compound, space group, system, theory, remark, result
YAgTe2, P2/m, -, DFT (PBEsol), doubtful, low-frequency dielectric constant 19.8
ordered In0.25Al0.75N, P3m1, on the lattice of GaAl3N4, GW (G0W0@LDA), -, calculated band gap 3.04 eV